When the transition state in the aqueous oxidation of the Ge-Ge bond of GeH2(GeH3)-GeH3 (a cluster model of germanium) by H2O2 (3 further explicit waters, etchant at 1 mol/L, one-step oxidation; at this point: 2 Ge-O bonds form, Ge-Ge breaks and O-O breaks) is calculated with ωB97M-V/SMD//B3LYP-D4, the WBI(Ge–Ge_leaving) is 0.79, the IAO net charge q(Ge) of the central atom is 0.15 e, the leaving-germanium IAO charge is 0.41 e and the Wiberg bond order of the Ge–O bond being formed is 0.17. We ran ωB97M-V/SMD//B3LYP-D4 on the transition state in the aqueous oxidation of the Ge-Ge bond of Ge(GeH3)(SiH3)(OH)-GeH3 (a cluster model of SiGe) by peracetic acid (3 further explicit waters, etchant at 1 mol/L, one-step oxidation; at this point: 2 Ge-O bonds form, Ge-Ge breaks, O-O breaks and H transfer) and found that its WBI(Ge–Ge_leaving) is 0.75, its IAO net charge q(Ge) of the central atom is 0.49 e, its leaving-germanium IAO charge is 0.32 e and its Wiberg bond order of the Ge–O bond being formed is 0.36. We ran ωB97M-V/SMD//B3LYP-D4 on the first transition state in the aqueous cleavage of the Ge-Ge bond of Ge(OH)3-GeH3 (a cluster model of germanium) by F⁻ with NH4⁺ (3 further explicit waters, etchant at 1 mol/L, its parts already together, associative path; at this point: Ge-F forms) and found that its WBI(Ge–Ge_leaving) is 0.90, its IAO net charge q(Ge) of the central atom is 1.35 e, its leaving-germanium IAO charge is 0.26 e and its Wiberg bond order of the Ge–F bond being formed is 0.17. We ran ωB97M-V/SMD//B3LYP-D4 on the intermediate in the aqueous oxidation of the Ge-Ge bond of Ge(GeH3)2(OH)-GeH3 (a cluster model of germanium) by peracetic acid with HF (3 further explicit waters, etchant at 1 mol/L, its parts already together, multistep oxidation; at this point: adduct) and found that its WBI(Ge–Ge_leaving) is 0.96, its IAO net charge q(Ge) of the central atom is 0.38 e and its leaving-germanium IAO charge is 0.30 e. When the first transition state in the aqueous oxidation of the Ge-Ge bond of Ge(OH)F2-GeH3 (a cluster model of germanium) by H2O2 (3 further explicit waters, etchant at 1 mol/L, multistep oxidation; at this point: Ge-O forms, Ge-Ge breaks and 2 H transfers) is calculated with ωB97M-V/SMD//B3LYP-D4, the WBI(Ge–Ge_leaving) is 0.41, the IAO net charge q(Ge) of the central atom is 1.09 e and the leaving-germanium IAO charge is 0.63 e. We ran ωB97M-V/SMD//B3LYP-D4 on the transition state in the aqueous cleavage of the Ge-Ge bond of GeH2(GeH3)-GeH3 (a cluster model of germanium) by HF (1 further explicit water, etchant at 1 mol/L, direct path with no adduct; at this point: Ge-F forms, Ge-Ge breaks and H transfer) and found that its WBI(Ge–Ge_leaving) is 0.40, its IAO net charge q(Ge) of the central atom is 0.39 e, its leaving-germanium IAO charge is 0.50 e and its Wiberg bond order of the Ge–F bond being formed is 0.06.